Computed values

- MoSSe, 2D form, 2L, parallel, top-layer Se over bottom-layer S: PBE (remark: doubtful) CBM depth below vacuum 5.0 eV
- ordered GeSSe0.75Te0.25 (P3m1, No. 156): PBE+D3(BJ) atomic volume 21 A^3/atom
- ZrTaGe2Si2 (P2), 2 + 2 superlattice: MS2 theoretical band gap Eg 0.0 eV
- CoIr (R-3m, No. 166), superlattice, 1/1 stacking: SevenNet-l3i5 (machine-learned potential) (remark: not the ground state) atomic volume 13 A^3/atom